Computed values

Crystal & System & Method & Remark & Energy of the final state relative to the neutral passivated site alone and a hole at the valence edge of InP [eV] \\
\hline
near-interfacial In DB backed by one O and two P in the HfO$_{2}$/InP(001) heterostructure (In-terminated substrate) & 0.9 Å into the InP from interface 2, the lower cation-terminated (001) face of InP against HfO2, total charge +1, reaction: In-H → bare In + H in a nearby bond & HISS & one path at one site in one model; an end point may not be fully relaxed; the products have a lower arrangement; not checked against measurements & -0.48 \\